crystal & case & functional & remark & result \\
\hline
Si0.75Ge0.25(001)/SiO2 interface with Si0.75Ge0.25 pseudomorphically strained to Si & Si dangling bond (backed by two Si and one Ge, a centre of the Pb family) near the interface, 0.9 Å into the Si0.75Ge0.25 from interface 1, total charge 0, reaction: Si-H + HCl → Si-Cl + H2 & RPBE & one path at one site in one model; not checked against measurements & initial-state energy EIS referenced to the isolated neutral passivated dangling bond and HCl(g) 1.30 eV; energy at the top of the reaction barrier, taking the isolated uncharged passivated site plus HCl in vacuum as zero 2.11 eV; product-state energy referenced to the isolated neutral passivated defect and gaseous HCl 0.46 eV; E(separated products) − E(separated reactants) -0.16 eV \\
threefold-coordinated Si atom (C_3≡Si•) near the interface of SiO2 on polar 4H-SiC faces & 0.8 Å into the 4H-SiC from interface 1, the Si face, (0001), of 4H-SiC against SiO2, total charge 0, reaction: Si-H + HCl → Si-Cl + H2 & HISS & one path at one site in one model; not checked against measurements & initial-state energy EIS referenced to the isolated neutral passivated dangling bond and HCl(g) 0.55 eV; energy at the top of the reaction barrier, taking the isolated uncharged passivated site plus HCl in vacuum as zero 2.26 eV; product-state energy referenced to the isolated neutral passivated defect and gaseous HCl 0.86 eV; E(separated products) − E(separated reactants) 0.74 eV \\
trivalent Si center back-bonded to two Si atoms and one O atom near the interface of Si(001)/SiO2/HfO2 & 0.6 Å into the Si from interface 1, the upper (001) face of Si against SiO2, total charge 0, reaction: Si-H + HCl → Si-Cl + H2 & HSE06 hybrid DFT & one path at one site in one model; not checked against measurements & initial-state energy EIS referenced to the isolated neutral passivated dangling bond and HCl(g) -0.49 eV; energy at the top of the reaction barrier, taking the isolated uncharged passivated site plus HCl in vacuum as zero 2.10 eV; E(separated products) − E(separated reactants) -0.27 eV \\
Si•(O₂Si) dangling bond near the Si(001)/SiO2 boundary in interface model 2 & 0.9 Å into the amorphous SiO2 from interface 1, total charge 0, reaction: Si-H + HCl → Si-Cl + H2 & HISS & one path at one site in one model; not checked against measurements & initial-state energy EIS referenced to the isolated neutral passivated dangling bond and HCl(g) 0.05 eV; energy at the top of the reaction barrier, taking the isolated uncharged passivated site plus HCl in vacuum as zero 1.75 eV; product-state energy referenced to the isolated neutral passivated defect and gaseous HCl 0.16 eV; E(separated products) − E(separated reactants) -0.56 eV \\
Si dangling bond (back-bonded to two Ge and one O) near the HfO2/SiO2/Si0.75Ge0.25(001) interface with Si0.75Ge0.25 strained to Si & 0.4 Å into the Si0.75Ge0.25 from interface 4, the lower (001) face of Si0.75Ge0.25 against SiO2, total charge 0, reaction: among the atoms of Si-H + HCl, a step that breaks Si-H, O-H and Hf-Cl and forms Si-Cl and H-H & r2SCAN meta-GGA & one path at one site in one model; not checked against measurements & initial-state energy EIS referenced to the isolated neutral passivated dangling bond and HCl(g) -1.63 eV; E(separated products) − E(separated reactants) -0.90 eV \\